Computed values

Al3SbP2 (space group Cc); LDA; calculated smallest direct gap 1.183 eV